{"compound": "HCl-treated Si(111) (starting termination of one H per top Si, uptake of 2.6 HCl per nm²)", "system": "recoil ejection of Si from the surface, kick along the outward normal to the Si atom and not to its ligands, which has 1 Si-Si and 3 Si-Cl bonds to the surface or its ligands and lies 0.82 Å below the highest atom, 1.15 nm² cell at 0 K", "method": "RPBE on r2SCAN geometries", "remark": "the same calculation in r2SCAN missed its lab check on differences between elements' cohesive energies", "frozen-geometry removal energy E_rem of neutral Si [eV]": 11.17}
{"compound": "amorphous HfO2 with 6.7 OH per nm², then modified (added HF: 1.7 per nm²)", "system": "recoil ejection of HfF(OH) from the surface, kick along the outward normal to the group HfF(OH) as a whole, which has 4 Hf-O bonds to the surface and whose Hf lies 2.06 Å below the highest atom, 1.19 nm² cell at 0 K", "method": "r2SCAN meta-GGA", "remark": "not checked against measurements; a learned potential made the glass", "rigid separation energy of neutral HfF(OH) from the surface (no atoms relaxed) [eV]": 15.92}
{"compound": "α-cristobalite SiO2(101) with a single-silanol density of 4.9 nm⁻², plus 1.2 HCl/nm²", "system": "recoil ejection of H2O from the surface, kick along the outward normal to the group H2O as a whole, which has 1 O-Si bond to the surface and whose O lies 1.40 Å below the highest atom, 1.63 nm² cell at 0 K", "method": "r2SCAN meta-GGA", "remark": "not checked against measurements", "rigid separation energy of neutral H2O from the surface (no atoms relaxed) [eV]": 6.22}
{"compound": "initially bare Ge(100), with buckled dimers (p(2×2)), then modified (added HCl: 4.7 per nm²)", "system": "recoil ejection of Cl from the surface, kick along the outward normal to the Cl atom, which has 1 Cl-Ge bond to the surface and is outermost, 1.28 nm² cell at 0 K", "method": "r2SCAN meta-GGA", "remark": "this method missed its lab check on differences between elements' cohesive energies", "frozen-geometry removal energy E_rem of neutral Cl [eV]": 3.69}
{"compound": "initially clean Al(111) surface with Br at a coverage of 4.8 × 10¹⁴ cm⁻²", "system": "recoil ejection of AlBr from the surface, kick along the outward normal to the group AlBr as a whole with ligands that it shared with its neighbours, which has 7 Al-Al and 1 Br-Al bonds to the surface and whose Al lies 3.38 Å below the highest atom, 0.83 nm² cell at 0 K", "method": "r2SCAN+rVV10 on r2SCAN geometries", "remark": "the same calculation in r2SCAN missed its lab check on differences between elements' cohesive energies", "rigid separation energy of neutral AlBr from the surface (no atoms relaxed) [eV]": 3.17}
{"compound": "chlorinated α-Al2O3(0001), with 5.1 terminal Cl and 5.1 bridging OH per nm²", "system": "recoil ejection of AlCl from the surface, kick along the outward normal to the group fragment of 1 Al and 1 Cl as a whole, which has 3 Al-O bonds to the surface and whose Al lies 2.09 Å below the highest atom, 1.37 nm² cell at 0 K", "method": "r2SCAN meta-GGA", "remark": "not checked against measurements", "frozen-atom removal energy (to take neutral fragment of 1 Al and 1 Cl far away with every atom frozen) [eV]": 10.96}
{"compound": "rearranged form of amorphous InGaZnO4 with OH, then modified (added HCl: 1.7 per nm²)", "system": "recoil ejection of GaCl from the surface, kick along the outward normal to the group GaCl as a whole, which has 3 Ga-O bonds to the surface and whose Ga lies 1.71 Å below the highest atom, 1.16 nm² cell at 0 K", "method": "PBEsol on r2SCAN geometries", "remark": "not checked against measurements; a learned potential made the glass", "rigid separation energy of neutral GaCl from the surface (no atoms relaxed) [eV]": 8.28}
{"compound": "initially clean Mo(110) surface with Br at a coverage of 10.7 × 10¹⁴ cm⁻²", "system": "recoil ejection of Br from the surface, kick along the outward normal to the Br atom, which has 1 Br-Mo bond to the surface and is outermost, 0.84 nm² cell at 0 K", "method": "PBEsol on r2SCAN geometries", "remark": "the same calculation in r2SCAN missed its lab check on differences between elements' cohesive energies", "frozen-geometry removal energy E_rem of neutral Br [eV]": 2.85}